[DFT-PBEsol] γ-CuTi-type TiAg: intrinsic resistivity at 300 K = 10.1 uOhm cm
[DFT-PBEsol] TaMo3 (space group Cmmm): intrinsic resistivity at 300 K = 5.2 uOhm cm
[DFT-PBEsol] NiAs-type ScTe: intrinsic resistivity at 300 K = 47.9 uOhm cm
[DFT-PBEsol] ZrNb₂C₃ (space group P-3m1, no. 164), same cell size and shape as TaNb₂C₃: intrinsic resistivity at 300 K = 17.5 uOhm cm
[DFT-PBEsol] C15 TaV2 (space group Fd-3m), +3% biaxial strain in the (001) plane, other dimensions held (remark: doubtful): intrinsic resistivity at 300 K = 106.1 uOhm cm
[DFT-PBEsol] rock-salt TiC, at p = 9 GPa: intrinsic resistivity at 300 K = 10.9 uOhm cm [experimental value: TiC (face centered cubic, Fm-3m) at ambient pressure: resistivity = 60 μΩ cm (293 K)]
[DFT-r2SCAN] TaMo (space group Pm-3m, no. 221): intrinsic resistivity at 300 K = 4.7 uOhm cm
[DFT-PBEsol] HfTi₂N₃ (space group P-3m1, no. 164): intrinsic resistivity at 300 K = 18.3 uOhm cm